PdAu2 [I4/mmm] | GGA-PBE (remark: doubtful) | density of states within about 0.2 eV of the Fermi level: 0.400 states/eV per atom